DFT results

| crystal | space group | functional | remark | magnetic moment [μB per atom] |
|---|---|---|---|---|
| tetragonal LuIr₂B₂ | I4/mmm, tetragonal | r2SCAN meta-GGA | - | 0.00 |
| rhombohedral CuSc(CN₂)₂ | R3̄m, rhombohedral | r2SCAN+D4 | - | 0.00 |
| tetragonal Pt₅GeP | P4/mmm, tetragonal | r2SCAN meta-GGA | - | 0.00 |
| tetragonal PrPd₂Hg₄Tl₃ | I4̄m2, tetragonal | DFT (PBEsol) | 4f moments left out | 0.00 |
| monoclinic LiMg₄AlP₄ | C2/m, monoclinic | LAK | - | 0.00 |
| orthorhombic Ba₃Ge₂S | Cmmm, orthorhombic | r2SCAN meta-GGA | - | 0.00 |
| tetragonal (PCl₄)(TeCl₅) | P4/n, tetragonal | r2SCAN+D4 | - | 0.00 |
| rhombohedral ZnPoF₆ | R3̄, rhombohedral | r2SCAN meta-GGA | - | 0.00 |
| monoclinic ordered AsTe₀.₇₅S₀.₂₅ | C2/c, monoclinic | r2SCAN+rVV10 | - | 0.00 |
| hexagonal SnTaSe₂ | P6̄m2, hexagonal | r2SCAN meta-GGA | - | 0.00 |
| rhombohedral RbNb(PO₄)₂ | R3̄, rhombohedral | r2SCAN meta-GGA | - | 0.00 |
| tetragonal NaTmPb₂ | I4/mmm, tetragonal | r2SCAN meta-GGA | 4f moments left out | 0.00 |
| hexagonal Tl₃TaO₄ | P6₃/m, hexagonal | r2SCAN meta-GGA | - | 0.00 |
| ScBr2O4(ClO2) | C2 | DFT-LDA | - | 0.00 |
| tetragonal LuThO₃I | P4/nmm, tetragonal | optB86b-vdW | - | 0.00 |
| NaSbSe2 | C2/c | r2SCAN+rVV10 | - | 0.00 |
| monoclinic ordered CsBr₀.₅Cl₂.₅ | P2/m, monoclinic | r2SCAN+rVV10 | - | 0.00 |
| orthorhombic thorium diselenide (ThSe₂) | Pnma, orthorhombic | r2SCAN+rVV10 | - | 0.00 |
| orthorhombic Sc(SeH)S | Cmc2₁, orthorhombic | HSE06+D3 | - | 0.00 |
| tetragonal LiMgCdIn | I4̄m2, tetragonal | r2SCAN meta-GGA | - | 0.00 |
| orthorhombic Li₁₃Cu₄Cl₉ | Cmmm, orthorhombic | rev-vdW-DF2 | - | 0.00 |
| CaB6 | Pm-3m | HSE06 hybrid DFT | - | 0.00 |
| Hg6In5 | P4/mmm | r2SCAN meta-GGA | - | 0.00 |
| hexagonal ordered Hf₀.₅Ti₁.₅Sn | P6̄m2, hexagonal | r2SCAN meta-GGA | - | 0.00 |
| tetragonal LiRaP | P4/nmm, tetragonal | r2SCAN+rVV10 | - | 0.00 |
| cubic lithium borohydride (LiBH₄) | F4̄3m, cubic | rev-vdW-DF2 | - | 0.00 |
| tetragonal CsBiTi₂O₆ | P4/mmm, tetragonal | DFT (PBE) | - | 0.00 |
| orthorhombic tantalum monohydride (TaH) | Cccm, orthorhombic | r2SCAN meta-GGA | - | 0.00 |
| monoclinic ZrSiS₄ | C2/m, monoclinic | vdW-DF-cx | - | 0.00 |
| Dy5S6 | C2/m | r2SCAN meta-GGA | 4f moments left out | 0.00 |
| tetragonal CsPd₂H₄ | P4/mmm, tetragonal | r2SCAN meta-GGA | - | 0.00 |
| monoclinic OsSb₂Te | P2₁/c, monoclinic | r2SCAN+rVV10 | - | 0.00 |